DFT results

Calculations on Ag₂CuAl in Cm with r2SCAN yield a formation energy of -0.04 eV/atom.
Calculations on a (001)-oriented BaSn surface in Cmcm (4.7 Å film) with PBE yield a work function of 2.62 eV.
Calculations on a neutral Rh-on-Si antisite (5-fold site) in LaRhSi₃ in I4mm (25-atom cell) with PBEsol yield a density of states within about 0.4 eV of the Fermi level of 0.346 states/eV per atom.
Calculations on Co at the Pt position in Fe₃Pt₂Pd₃Ni₄ in P2/m (1 in 4) with PBEsol yield a lattice constant a of 5.236 Å, a lattice constant b of 3.636 Å, a lattice constant c of 8.241 Å, a mean distance from the doped site to its 12 nearest neighbours of 2.561 Å and a change in volume per atom of -1.725 %.
With PBE+D3(BJ), we obtain for TiSnS₄ in P2/m a lattice constant a of 5.576 Å, a lattice constant b of 3.524 Å and a lattice constant c of 6.252 Å.
With PBEsol, we obtain for Pt₂GeSi in Pmc2₁ a density of states within about 0.2 eV of the Fermi level of 0.236 states/eV per atom.
With PET-MAD-S 1.6 (machine-learned potential), we obtain for a (010)-oriented Sb₄S₃Te₃ surface in C2/m (8.1 Å film) a surface energy of 0.10 J/m2.
Calculations on CdHgSTe in P3m1 with PET-OMAD-S (machine-learned potential) yield an elastic constant C11 of 62.38 GPa, an elastic constant C12 of 42.51 GPa, an elastic constant C13 of 35.30 GPa, an elastic constant C33 of 75.21 GPa and an elastic constant C44 of -3.17 GPa.
When CdAl2S4 (tetragonal, I-4) is measured, the bulk modulus is 44.6 GPa. With PET-OMat-S (machine-learned potential), we obtain for spinel CdAl₂S₄ in Fd3̄m a bulk modulus of 80 GPa.
Calculations on a 2D sheet of Y₂C₂IBr with rSCAN (remark: doubtful) yield a density of states within about 0.4 eV of the Fermi level of 0.230 states/eV per atom.
With r2SCAN, we obtain for a (101̄0)-oriented hexagonal NiSb surface (3.4 Å film) a density of states within about 0.2 eV of the Fermi level of 1.082 states/eV per atom.
With PET-OMat-S (machine-learned potential), we obtain for C at the P position (site 2 of 2) in TiP-type HfP (1 in 16) a substitution energy of 0.90 eV.
Calculations on B₄SbAs₃ in P4̄3m with PBE yield a birefringence (extraordinary less ordinary index) of 0.000.
In the lab, BaSnS2 (P21/c) shows a band gap of 2.4 eV (monoclinic). With HSEsol, we obtain for BaSnS₂ in P2₁/c a calculated band gap of 2.31 eV.
Calculations on a neutral vacant S site (next to 1 Cd and 3 Zn) in Cd₂Zn₃S₄Se in Cm (30-atom cell) with PBE yield a mean outward shift of the defect site's first shell of neighbours of 0.010 Å and a largest shift of a host atom of 0.774 Å.
Calculations on a (112̄0)-oriented GaBAs₂ surface in R3m (3.7 Å film) with RPBE yield an electron affinity of 3.96 eV.